Computed values

| formula | case | functional | remark | energy of the molecule beside the bond before it reacts (relative to the free gas and the empty glass) [eV] |
|---|---|---|---|---|
| OSG (SiCOH) with two methyl groups per three Si atoms (modeled as Si27C18O45H54) | reaction Si-O + HF → Si-F + H-O of one molecule with one Si-O bond, for one representative 1.61 Å Si–O bond, attacked Si coordinated by 4 O, leaving O by 2 Si, Si–O–Si angle 145° | r2SCAN on r2SCAN+rVV10 geometries | not checked against measurements; the glass is a bond-switching model | -0.38 |
| a-SiCN:H with 39 at.% H (modeled as Si36N22C28H54) | reaction Si-CH3 + H2S → Si-SH + CH4 of one molecule with one Si-CH3 bond, at one representative 1.87 Å Si–C bond, attacked Si coordinated by 1 H and 3 C, leaving C by 3 H and 1 Si at 105°, 113° and 114° to that bond | r2SCAN+rVV10 | not checked against measurements; the glass is a bond-switching model | -0.32 |
| hydrogenated amorphous silicon carbide (SiC:H) with 42% H (modelled as Si40C44H60) | reaction Si-CH3 + HCl → Si-Cl + CH4 of one molecule with one Si-CH3 bond, at one 1.88 Å bond picked for a low transition state and as typical, with the attacked Si bonded to 4 C, and the leaving C to 3 H and 1 Si at angles of 106°, 108° and 120° to the bond | PBE0-D3(BJ) on r2SCAN+rVV10 geometries | not checked against measurements; the glass is a bond-switching model | 0.19 |
| Si28B6P4O75 glass (a borophosphosilicate with Si, B and P in the atomic proportions 14:3:2) | reaction P=O + NH3 → P(NH2)-OH of one molecule with one P=O bond, at one 1.46 Å bond picked for a low product, with the attacked P bonded to 4 O, and the double bond's O to 1 P | rev-vdW-DF2 on r2SCAN+rVV10 geometries | not checked against measurements; the glass is a bond-switching model; other bonds change too | -1.36 |
| amorphous silicon nitride with 20 at.% incorporated H (SiN:H, simulated as Si44N62H26) | reaction Si-H + CH3OH → Si-OCH3 + H2 of one molecule with one Si-H bond, local environment of one 1.49 Å bond selected for low product-state energy: target Si linked to 1 H and 3 N, outgoing H to 1 Si | rev-vdW-DF2 on r2SCAN+rVV10 geometries | not checked against measurements; the glass is a bond-switching model | -0.70 |
| amorphous Si52N56H16 (a model of Si-rich SiN:H at 13 at.% H concentration) | reaction Si-Si + H2O → Si-OH + H-Si of one molecule with one Si-Si bond, selected typical bond: 2.34 Å, target Si coordination: 3 N and 1 Si, leaving Si coordination: 2 N and 2 Si, angles to the bond at the leaving atom: 98°, 118°, 121° | r2SCAN on r2SCAN+rVV10 geometries | not checked against measurements; the glass is a bond-switching model | 0.90 |